Computed values

Calculations on the reaction SiH2Cl2(g) → SiHCl2* + H* (dissociative adsorption) at the two atoms of the upper terrace's last dimer (bare Si and bare Si) on otherwise H-terminated Si(001)-(2×1) with rebonded SB steps (slab model with a 4.73 nm² lateral cell) with HSE06-D3(BJ)//r2SCAN+rVV10 with a CCSD(T) cluster correction (remark: not checked against measurements) yield an E_ads before reaction (negative = bound) of -0.39 eV and a product energy referenced to the separated reactants of -2.32 eV.

With HSE06-D3(BJ)//r2SCAN+rVV10, we obtain for the reaction O-Mo(NtBu)2(NMe2)* + H2O → O-Mo(NtBu)2(OH)* + HNMe2 (co-reactant's ligand exchange; following O-H* + Mo(NtBu)2(NMe2)2 → O-Mo(NtBu)2(NMe2)* + HNMe2; the grafted Mo is bonded to one O of the surface) on α-cristobalite SiO2(101) with single silanols (one OH per surface Si) at 4.9 per nm² (slab model with a 1.63 nm² lateral cell) (remark: not checked against measurements) an E_ads before reaction (negative = bound) of -0.73 eV, a reaction energy from separated reactants to separated products of 0.12 eV, an overall reaction energy at the best site found, separated reactants to separated products of 0.02 eV, an energy change from separated reactants to products still adsorbed on the surface of -0.68 eV and a desorption energy of the gaseous product of 0.80 eV.

With HSE06-D3(BJ)//r2SCAN+rVV10, we obtain for the reaction O-H* + SiMe3(NMe2) → O-SiMe3* + HNMe2 (first ligand exchange) on amorphous HfO2 surface bearing 6.7 OH groups per nm² (slab model with a 1.19 nm² lateral cell) (remark: not checked against measurements; one patch of a glass that a learned potential made) an E_ads before reaction (negative = bound) of -1.25 eV, a reaction energy from separated reactants to separated products of -0.88 eV, an overall reaction energy at the best site found, separated reactants to separated products of -1.08 eV, an energy change from separated reactants to products still adsorbed on the surface of -1.58 eV and a desorption energy of the gaseous product of 0.70 eV.

With rev-vdW-DF2//r2SCAN+rVV10, we obtain for the reaction SiHCl3(g) → SiHCl2* + Cl* (dissociative adsorption) at two neighbouring top atoms (bare C and bare C) on otherwise H-terminated 4H-SiC(000-1) (slab model with a 0.98 nm² lateral cell) (remark: not checked against measurements) an E_ads before reaction (negative = bound) of -0.38 eV and a product energy referenced to the separated reactants of -2.93 eV.